Q: What does LAK give for triclinic ordered Mg0.5Hg0.5GaAlS3Se (P1, No. 1) (remark: doubtful: it includes the strain energy of another functional's geometry)?
A: The formation energy referenced to the P1 phases of HgGaAlS3Se and MgGaAlS3Se is 1.117 meV per atom.